First-principles data

Mo(110) with 3.6 F per nm² on its terrace, etch step *MoOF2 + *F → MoOF3(g) (the Mo is an adatom, and takes F from the terrace), 1.12 nm² cell; r2SCAN+rVV10; Bader atomic charge of the reacting fluorine atom in the transition-state structure: -0.73 e
W(110) + 0.9 F nm⁻² (terrace), etch step *WF2 + *F → WF3(g) (the W is an adatom, and takes F from the terrace), 1.13 nm² surface cell; r2SCAN+rVV10; Bader atomic charge of the reacting fluorine atom in the transition-state structure: -0.69 e
Ir(111) + 3.9 F nm⁻² (terrace), etch step *IrF4 + *F → IrF5(g) (the Ir is an adatom, and takes F from the terrace), 1.02 nm² surface cell; r2SCAN+rVV10; Bader atomic charge of the reacting fluorine atom in the transition-state structure: -0.58 e
a-Al$_2$O$_3$ surface, F surface density 7.2 nm⁻², ligand transfer F* + AlCl(CH3)2 → Cl* + AlF(CH3)2, which hands Cl to a top Al atom (originally bonded to 2 O and 2 F), 1.11 nm² surface cell; r2SCAN+rVV10 (remark: one patch of a glass that a learned potential made; the surface is metastable, as it has a lower form); Bader atomic charge of the reacting fluorine atom in the transition-state structure: -0.93 e; Bader atomic charge of the reacting chlorine atom in the transition-state structure: -0.82 e